First-principles data

hybrid DFT (HSE06) predicts that the (11-20) face of ZnRbP in P-6m2 (10.1 Å thin film) has a computed lowest direct band-gap energy E<sub>dir</sub> of 1.807 eV.
r2SCAN+SOC gives a neutral tungsten vacancy defect (VW) (next to 4 S and 2 Se) in W<sub>3</sub>TaS<sub>7</sub>Se in Pm (24-atom simulation cell, with respect to the elemental phases) (remark: doubtful: it includes the strain energy of another functional's geometry) an E<sub>f</sub> of 5.4 eV.
hybrid DFT (HSE06) predicts that neutral antisite selenium on the molybdenum sublattice (SeMo) (site 3 of 4) in a sheet of Mo<sub>4</sub>TiS<sub>8</sub>Se<sub>2</sub> (30-atom simulation cell, with respect to the elemental phases) (remark: doubtful: it includes the strain energy of another functional's geometry) has an E<sub>f</sub> of 6.4 eV.
MACE-MPA-0 (machine-learned potential) gives CaSr<sub>3</sub>Ba<sub>2</sub>O<sub>6</sub> in C2 a formation energy per atom of -2.8 eV per atom.
BEEF-vdW gives PdLaMgSi<sub>2</sub> in I-4m2 an electronic DOS in a window of about ±0.4 eV centered on the Fermi energy of 0.280 states/eV per atom.
rMS-RPBEl gives Ru<sub>2</sub>Zr<sub>3</sub>Mg in P4/mmm an electronic DOS in a window of about ±0.4 eV centered on the Fermi energy of 0.516 states/eV per atom.
r2SCAN+rVV10 predicts that the (10-11) surface of PbMn2Cl6 in P-31m (12.4 Å film) has an ionization energy of 6.5 eV.
DFT (r2SCAN) gives Al2Ga3NP4 in C2 a volume per atom of 18 Å^3/atom.
DFT-PBEsol gives the (010) surface of GaAlPSb in Cm (10.2 Å film) a γ<sub>surf</sub> of 0.6 J m-2.
DFT-PBEsol predicts that a substitutional cobalt impurity at the vanadium site (Co<sub>V</sub>) in V<sub>2</sub>MnO<sub>4</sub> in I4<sub>1</sub>/amd (1 out of 8) (remark: not the ground state) has a ΔE<sub>sub</sub> of 2.5 eV.
WC gives CuLi<sub>5</sub>O<sub>4</sub> in C2/m (remark: doubtful) a directionally averaged hole effective mass (harmonic mean) of 3.228 mₑ.
r2SCAN+rVV10 gives Sn<sub>3</sub>CuAuCo in P-3m1 a formation energy per atom of 0.0 eV per atom.
vdW-DF3-opt1 predicts that the (100) face of Zn<sub>3</sub>Hg<sub>2</sub>S<sub>4</sub>Se in I-4m2 (7.9 Å thin film) has an ionization energy of 5.8 eV.
RS-DDH predicts that Au<sub>4</sub>LiNa<sub>3</sub>Br<sub>8</sub> in R-3m has a computed electronic band gap of 5.1 eV.
r2SCAN+SOC predicts that LaMg<sub>8</sub>Sb<sub>6</sub> in R-3 has an electronic DOS in a window of about ±0.4 eV centered on the Fermi energy of 0.223 states/eV per atom.
DFT-PBEsol gives a (101) slab of Sn<sub>4</sub>AuIr (approximately 11 Å thick, {111} in cubic notation, with lead replacing the outermost tin) an E<sub>vac</sub> − E<sub>F</sub> of 3.8 eV.
DFT (r2SCAN) predicts that Al<sub>3</sub>Ni<sub>5</sub> in Pbam has a volume per atom of 11 Å^3/atom.
DFT-PBEsol predicts that PtNi<sub>7</sub>Si<sub>4</sub> in I-42m has an electronic DOS in a window of about ±0.4 eV centered on the Fermi energy of 0.469 states/eV per atom, an isotropic shear modulus μ (Hill approximation) of 51.10 GPa, a VRH Young's modulus of 140.8 GPa, a maximum zone-centre phonon frequency ω<sub>max</sub> of the modelled cell of 440.3 cm⁻¹, a mixing energy relative to Pt<sub>2</sub>Si and Ni<sub>2</sub>Si in the I4/mmm structure of -1.179 meV/atom and a ν<sub>H</sub> of 0.377.
rVV10 predicts that Br substituting for Se in NaAg2TlSe2 in P-3m1 (1 in 18) (remark: doubtful: it includes the strain energy of another functional's geometry) has a ΔE<sub>sub</sub> of -0.3 eV.
DFT (r2SCAN) gives Cu3Sn in P63/mmc an electronic DOS in a window of about ±0.4 eV centered on the Fermi energy of 0.248 states/eV per atom.
DFT (r2SCAN) predicts that a (100) film of K2CaBr4 (about 12 Å thick (on the ordered crystal's own axes)) has a CBM depth below vacuum of 1.4 eV.
DFT-PBEsol predicts that Sr<sub>2</sub>SiGeH<sub>12</sub> in R-3m (remark: doubtful: the cell and its end members may not have kept one structure) has a mixing energy relative to SrGeH<sub>6</sub> and SrSiH<sub>6</sub> in the R-3m structure of 0.955 meV/atom.
hybrid DFT (HSE06) predicts that Ir<sub>3</sub>Fe in Pm-3m (remark: doubtful) has a maximum local spin moment of 3.638 μ_B.
DFT (r2SCAN) predicts that the (001) face of TlBeCl<sub>3</sub> in C2/m (10.5 Å thin film) has a CBM depth below vacuum of 2.6 eV.